Simulation summary

* amorphous SiO2 slab terminated with OH at an areal density of 4.1 nm⁻², etch step (*O)2Si(OH)2 + H2O(g) + H2O(g) → (*O)Si(OH)3 + *OH + H2O(g) (H2O breaking the Si-O back bond, with a second H2O as the proton's relay; once the site has reacted with 1 H2O), initial coordination shell of the reacting Si: 4 O at 1.62, 1.63, 1.63 and 1.64 Å, scissile bond 1.63 Å, supercell area 1.45 nm²: HSE06-D3(BJ)//r²SCAN+rVV10 with a CCSD(T) cluster correction (remark: not checked against measurements; one patch of a glass that a learned potential made; one site of one small amorphous model; the surface is metastable, as it has a lower form) co-adsorption energy of the two reactant molecules (negative if bound) -1.28 eV, ΣE(isolated products) − ΣE(isolated reactants) -0.35 eV, ΔE (separated reactants → adsorbed products) -0.84 eV, desorption energy E_des of the volatile product 0.50 eV